Computed values

Sn6InMg5 [Immm]
functional: r2SCAN
real part of the dielectric function at 633 nm: -25
imaginary part of the relative permittivity at 633 nm: 20

AlPt2TiCa [I-4m2]
functional: r2SCAN
real part of the dielectric function at 633 nm: 5.5
imaginary part of the relative permittivity at 633 nm: 17

Cu4Hf3Si4 [Immm]
functional: r2SCAN
real part of the dielectric function at 633 nm: 4.9
imaginary part of the relative permittivity at 633 nm: 20

SrFe4Al8 [I4/mmm]
functional: r2SCAN
real part of the dielectric function at 633 nm: 2.4
imaginary part of the relative permittivity at 633 nm: 17

NiRhZn2 [P4/mmm]
functional: r2SCAN
real part of the dielectric function at 633 nm: -4.3
imaginary part of the relative permittivity at 633 nm: 20

MgY3 [P4/mmm]
functional: r2SCAN
real part of the dielectric function at 633 nm: -0.70
imaginary part of the relative permittivity at 633 nm: 17

Hf4GeC2Bi [P-6m2]
functional: r2SCAN
real part of the dielectric function at 633 nm: -2.5
imaginary part of the relative permittivity at 633 nm: 16

AlGaAg2Sr [Imm2]
functional: r2SCAN
real part of the dielectric function at 633 nm: -6.3
imaginary part of the relative permittivity at 633 nm: 22

YCu4Ga8 [I4/mmm]
functional: r2SCAN
real part of the dielectric function at 633 nm: -17
imaginary part of the relative permittivity at 633 nm: 38

Rh2Sc7Te2 [Imm2]
functional: r2SCAN
real part of the dielectric function at 633 nm: 1.1
imaginary part of the relative permittivity at 633 nm: 12

GaRhHfSc [P4mm]
functional: r2SCAN
real part of the dielectric function at 633 nm: 0.64
imaginary part of the relative permittivity at 633 nm: 19

CuInGa5 [P4/mmm]
functional: r2SCAN
real part of the dielectric function at 633 nm: -43
imaginary part of the relative permittivity at 633 nm: 28

Ga2Sr4Si5 [P2/m]
functional: r2SCAN
real part of the dielectric function at 633 nm: 4.5
imaginary part of the relative permittivity at 633 nm: 15

AgPdCa6 [I4/mmm]
functional: r2SCAN
real part of the dielectric function at 633 nm: -9.9
imaginary part of the relative permittivity at 633 nm: 5.2

In5Pd4Ir [P4/mmm]
functional: r2SCAN
real part of the dielectric function at 633 nm: -3.2
imaginary part of the relative permittivity at 633 nm: 8.6

Ta5Ru6Ga [Immm]
functional: r2SCAN
real part of the dielectric function at 633 nm: 11
imaginary part of the relative permittivity at 633 nm: 27

PdCa3Ge3 [Cmcm]
functional: r2SCAN
real part of the dielectric function at 633 nm: 2.4
imaginary part of the relative permittivity at 633 nm: 15

VBaN3 [P2_1/m]
functional: r2SCAN
real part of the dielectric function at 633 nm: 5.3
imaginary part of the relative permittivity at 633 nm: 9.3

Ga3Pt4La2P [P-4m2]
functional: r2SCAN
real part of the dielectric function at 633 nm: -4.0
imaginary part of the relative permittivity at 633 nm: 12

YMg4Ag2 [Cmmm]
functional: r2SCAN
real part of the dielectric function at 633 nm: -11
imaginary part of the relative permittivity at 633 nm: 17

Pd4S [P-42_1c]
functional: r2SCAN
real part of the dielectric function at 633 nm: -0.16
imaginary part of the relative permittivity at 633 nm: 15

ZnTi6N4 [Cmcm]
functional: r2SCAN
real part of the dielectric function at 633 nm: -2.5
imaginary part of the relative permittivity at 633 nm: 21

CaMg2AgAu4 [R-3m]
functional: r2SCAN
real part of the dielectric function at 633 nm: -18
imaginary part of the relative permittivity at 633 nm: 15

Pd2AgBi [P4/mmm]
functional: r2SCAN
real part of the dielectric function at 633 nm: -4.8
imaginary part of the relative permittivity at 633 nm: 23